Task: estimate the r2SCAN+D3(BJ) result for Zr3Ti2S10 [C2/m] (remark: doubtful).
Answer: electron effective mass 0.89 m_e

Task: estimate the rVV10 result for TiSnS3Se [Pm] (remark: doubtful: the gap is so narrow that the bands may be inverted).
Answer: electron effective mass 0.84 m_e